Computed values

| compound | space group | system | theory | surface energy γ [J/m²] |
|---|---|---|---|---|
| AgInSn2(110) | P4/mmm | 11.7 Å thick film | r²SCAN+SOC | 0.38 |